DFT results

Calculations on a silver dopant on a carbon site (Ag_C) in silicon carbodiimide nitride [Aea2, No. 41] with DD-RSH-CAM yield a nearest-neighbour Ag–N distance, charge state +1 of 2.18 Å, a silver displacement from the lattice site in the +1 charge state of 1.62 Å, a nearest-neighbour Ag–N distance, charge state 0 of 2.04 Å, a silver displacement from the lattice site in the 0 charge state of 1.24 Å, a nearest-neighbour Ag–N distance, charge state -1 of 1.93 Å and a silver displacement from the lattice site in the -1 charge state of 0.70 Å.